Simulation summary

Calculations on In2GaAl3N6 in Cm (+1.5% biaxial strain in the (001) plane) with PET-OMat-S (machine-learned potential) yield a strain-induced change in total energy of 5.084 meV per atom and an average in-plane stress (σxx + σyy)/2 (tensile > 0) of 4.276 GPa.

With rev-vdW-DF2, we obtain for SnSSe in P3m1 (biaxial ε∥ = -2.4%, (0001) plane) a strain-induced change in total energy of 11.93 meV per atom and an average in-plane stress (σxx + σyy)/2 (tensile > 0) of -3.316 GPa.

With PET-MAD-S 1.6 (machine-learned potential), we obtain for Y2ScAlN4 in R3m (+1.5% shear strain between [1-100] and [11-20]) a strain-induced change in total energy of 0.753 meV per atom and a shear stress τ of 1.373 GPa.

With PBEsol, we obtain for ordered Ba0.25Ca0.75O in C2/m (biaxial ε∥ = -2.25%, (010) plane) a strain-induced change in total energy of 9.650 meV per atom and an average in-plane stress (σxx + σyy)/2 (tensile > 0) of -4.493 GPa.

Calculations on VWSi4 in C2/m (uniaxial ε_[010] = +3%, ε⊥ = 0) with SevenNet-0 (machine-learned potential) yield a strain-induced change in total energy of 9.680 meV per atom and a σ_uniaxial (tensile > 0) of 7.531 GPa.

Calculations on ordered Mg0.5Zn0.5Se in R-3m (uniaxial ε_[0001] = +2%, ε⊥ = 0) with PET-OMat-S (machine-learned potential) yield a strain-induced change in total energy of 2.611 meV per atom and a σ_uniaxial (tensile > 0) of 2.104 GPa.

With MEAM (force field), we obtain for CoPd in R-3m (uniaxial strain ∥ [0001]: -0.5%) a strain-induced change in total energy of 0.329 meV per atom and a σ_uniaxial (tensile > 0) of -1.595 GPa.

With PBEsol, we obtain for GaAl4As5 in R3m (+1% biaxial strain in the (11-20) plane, other dimensions held) a strain-induced change in total energy of 2.329 meV per atom and an average in-plane stress (σxx + σyy)/2 (tensile > 0) of 1.661 GPa.

With PBEsol0, we obtain for SnCSi2O8 in C2 (biaxial ε∥ = -1.5%, (001) plane) (remark: doubtful: it includes the strain energy of another functional's geometry) a strain-induced change in total energy of -1.765 meV per atom.

Calculations on ordered Cd0.5Zn0.5Te in Pmn21 (biaxial ε∥ = +2%, (001) plane) with PBE+D3 yield a strain-induced change in total energy of 6.604 meV per atom and an average in-plane stress (σxx + σyy)/2 (tensile > 0) of 1.651 GPa.

Calculations on Ga2AlPAs2 in Pm (biaxial ε∥ = -2%, (001) plane) with SevenNet-0 (machine-learned potential) yield a strain-induced change in total energy of 7.181 meV per atom and an average in-plane stress (σxx + σyy)/2 (tensile > 0) of -2.582 GPa.

Calculations on β-Ge3N4 in P63/m (-1% biaxial strain in the (0001) plane) with PET-OMAD-S (machine-learned potential) yield a strain-induced change in total energy of 3.125 meV per atom and an average in-plane stress (σxx + σyy)/2 (tensile > 0) of -4.084 GPa.

Calculations on Cd3SSeTe in P3m1 (biaxial ε∥ = -1%, (11-20) plane) with PBEsol yield a strain-induced change in total energy of 1.460 meV per atom and an average in-plane stress (σxx + σyy)/2 (tensile > 0) of -0.720 GPa.

Calculations on ZrCuInBi in P4/nmm (biaxial ε∥ = +1%, (001) plane) with MACE-MPA-0 (machine-learned potential) yield a strain-induced change in total energy of 1.679 meV per atom and an average in-plane stress (σxx + σyy)/2 (tensile > 0) of 1.198 GPa.

With MACE-MPA-0 (machine-learned potential), we obtain for CdZn4S4Se in R3m (-1.2% uniaxial strain along [11-20]) a strain-induced change in total energy of 0.710 meV per atom and a σ_uniaxial (tensile > 0) of -0.867 GPa.

Calculations on ordered NiSi0.25Ge0.75 in Pm (biaxial ε∥ = +2%, (001) plane) with PET-MAD-S 1.6 (machine-learned potential) yield a strain-induced change in total energy of 6.139 meV per atom and an average in-plane stress (σxx + σyy)/2 (tensile > 0) of 3.652 GPa.